an isolated system of one neutral krypton atom and one neutral niobium atom (lowest-energy state found, zero impact parameter, as a function of c.m. collision energy) was studied in scalar-relativistic LDA (remark: not checked against measurements), where its closest-approach distance at 1000 eV equals 0.635 Å and its closest-approach distance at 3000 eV equals 0.457 Å. an isolated pair of neutral Ca and Cs atoms (lowest electronic state found, head-on collision, by centre-of-mass energy) was studied in scalar-relativistic LDA (remark: not checked against measurements), where its closest-approach distance at 1 eV equals 2.752 Å, its closest-approach distance at 3 eV equals 2.294 Å, its closest-approach distance at 10 eV equals 1.884 Å, its closest-approach distance at 30 eV equals 1.538 Å, its closest-approach distance at 100 eV equals 1.175 Å and its closest-approach distance at 300 eV equals 0.878 Å. Within scalar-relativistic MP2, an isolated system of one neutral technetium atom and one neutral ruthenium atom (lowest-energy state found, zero impact parameter, as a function of c.m. collision energy) (remark: not checked against measurements; far from CCSD(T), as second order isn't enough) is found to have a closest-approach distance at 1 eV of 1.555 Å, a closest-approach distance at 3 eV of 1.527 Å, a closest-approach distance at 10 eV of 1.448 Å and a closest-approach distance at 30 eV of 1.312 Å. an isolated system of one neutral helium atom and one neutral iridium atom (lowest-energy state found, zero impact parameter, as a function of c.m. collision energy) was studied in scalar-relativistic Hartree-Fock (remark: not checked against measurements), where its closest-approach distance at 300 eV equals 0.4757 Å, its closest-approach distance at 1000 eV equals 0.3016 Å and its closest-approach distance at 3000 eV equals 0.1847 Å. an isolated pair of neutral Be and Pd atoms (lowest electronic state found, head-on collision, by centre-of-mass energy) was studied in scalar-relativistic CCSD(T) (remark: not checked against measurements), where its closest-approach distance at 1 eV equals 1.424 Å, its closest-approach distance at 3 eV equals 1.341 Å, its closest-approach distance at 10 eV equals 1.181 Å, its closest-approach distance at 30 eV equals 0.991 Å, its closest-approach distance at 100 eV equals 0.763 Å and its closest-approach distance at 300 eV equals 0.549 Å. an isolated system of one neutral zirconium atom and one neutral ruthenium atom (lowest-energy state found, zero impact parameter, as a function of c.m. collision energy) was studied in scalar-relativistic MP2 (remark: not checked against measurements; less sure, as one determinant describes the pair poorly), where its closest-approach distance at 100 eV equals 1.105 Å and its closest-approach distance at 3000 eV equals 0.4756 Å. Within scalar-relativistic ωB97M-V, an isolated pair of neutral Al and Ru atoms (lowest electronic state found, head-on collision, by centre-of-mass energy) (remark: not checked against measurements) is found to have a closest-approach distance at 1 eV of 1.689 Å, a closest-approach distance at 3 eV of 1.611 Å, a closest-approach distance at 10 eV of 1.450 Å, a closest-approach distance at 30 eV of 1.243 Å, a closest-approach distance at 100 eV of 0.989 Å and a closest-approach distance at 300 eV of 0.748 Å. Within scalar-relativistic Hartree-Fock, an isolated system of one neutral copper atom and one neutral xenon atom (lowest-energy state found, zero impact parameter, as a function of c.m. collision energy) (remark: not checked against measurements) is found to have a closest-approach distance at 1 eV of 2.504 Å, a closest-approach distance at 3 eV of 2.039 Å, a closest-approach distance at 10 eV of 1.687 Å, a closest-approach distance at 30 eV of 1.401 Å, a closest-approach distance at 100 eV of 1.113 Å and a closest-approach distance at 300 eV of 0.881 Å. Within scalar-relativistic ωB97M-V, an isolated system of one neutral palladium atom and one neutral iridium atom (lowest-energy state found, zero impact parameter, as a function of c.m. collision energy) (remark: not checked against measurements) is found to have a closest-approach distance at 300 eV of 0.966 Å, a closest-approach distance at 1000 eV of 0.736 Å and a closest-approach distance at 3000 eV of 0.542 Å. Within scalar-relativistic Hartree-Fock, an isolated pair of neutral Sn and Ir atoms (lowest electronic state found, head-on collision, by centre-of-mass energy) (remark: not checked against measurements; lacks spin-orbit coupling, which matters here) is found to have a closest-approach distance at 1 eV of 2.091 Å, a closest-approach distance at 3 eV of 1.987 Å, a closest-approach distance at 10 eV of 1.784 Å, a closest-approach distance at 30 eV of 1.548 Å, a closest-approach distance at 100 eV of 1.264 Å and a closest-approach distance at 300 eV of 1.006 Å. an isolated system of one neutral calcium atom and one neutral xenon atom (lowest-energy state found, zero impact parameter, as a function of c.m. collision energy) was studied in scalar-relativistic CCSD(T) (remark: not checked against measurements), where its closest-approach distance at 1 eV equals 2.740 Å, its closest-approach distance at 3 eV equals 2.335 Å, its closest-approach distance at 10 eV equals 1.935 Å, its closest-approach distance at 30 eV equals 1.576 Å, its closest-approach distance at 100 eV equals 1.195 Å and its closest-approach distance at 300 eV equals 0.885 Å. Within scalar-relativistic CCSD(T), an isolated system of one neutral manganese atom and one neutral rhodium atom (lowest-energy state found, zero impact parameter, as a function of c.m. collision energy) (remark: not checked against measurements) is found to have a closest-approach distance at 3000 eV of 0.4201 Å. an isolated pair of neutral Zr and Ta atoms (lowest electronic state found, head-on collision, by centre-of-mass energy) was studied in scalar-relativistic LDA (remark: not checked against measurements), where its closest-approach distance at 300 eV equals 0.931 Å, its closest-approach distance at 1000 eV equals 0.697 Å and its closest-approach distance at 3000 eV equals 0.516 Å. Within scalar-relativistic PBE0, an isolated system of one neutral manganese atom and one neutral arsenic atom (lowest-energy state found, zero impact parameter, as a function of c.m. collision energy) (remark: not checked against measurements) is found to have a closest-approach distance at 1000 eV of 0.544 Å and a closest-approach distance at 3000 eV of 0.384 Å. Within scalar-relativistic r2SCAN, an isolated system of one neutral neon atom and one neutral titanium atom (lowest-energy state found, zero impact parameter, as a function of c.m. collision energy) (remark: not checked against measurements) is found to have a closest-approach distance at 300 eV of 0.589 Å, a closest-approach distance at 1000 eV of 0.3975 Å and a closest-approach distance at 3000 eV of 0.2441 Å. Within scalar-relativistic LDA, an isolated system of one neutral sodium atom and one neutral tin atom (lowest-energy state found, zero impact parameter, as a function of c.m. collision energy) (remark: not checked against measurements) is found to have a closest-approach distance at 1000 eV of 0.509 Å and a closest-approach distance at 3000 eV of 0.3403 Å.